RPBE predicts that B diffusion along the Σ19 (116)[1-10] symmetric tilt grain boundary in bcc W (remark: the same calculation in r2SCAN missed its lab check) has an interstitial B migration energy along [1-10] of 1.40 eV.